Simulation summary

PBEsol run on Mg6TiO8 (#225) finished: harmonic average of the effective mass of holes over crystal directions = 1.992 m0
GFN1-xTB (tight binding) run on B6As5Sb (#8), -1% biaxial strain parallel to (001) finished: harmonic average of the effective mass of holes over crystal directions = 0.203 m0, E(ε) − E(0) = 2.766 meV/atom, mean in-plane normal stress in the tension-positive convention = -3.313 GPa